DFT results

We ran rev-vdW-DF2 on cyclo-C(CCH₂)CHCHCHCH adsorbed on the Co/Si-terminated CoSi₂(110) surface and found that its shortest bond from adsorbate C to surface Co is 2.06 Å, its shortest bond from adsorbate C to surface Si is 1.88 Å and its longest C-C bond length within the adsorbate is 1.52 Å.
When C₂H₂ adsorbed on the CO-precovered (4.4 nm⁻²), Al/Co-terminated CoAl(110) surface (slab cell with a surface area of 0.91 nm²) is calculated with rev-vdW-DF2, the shortest bond from adsorbate C to surface Co is 2.02 Å, the shortest bond from adsorbate C to surface Al is 2.05 Å, the C-H bond length within the adsorbate is 1.10 Å and the C-C bond length within the adsorbate is 1.38 Å.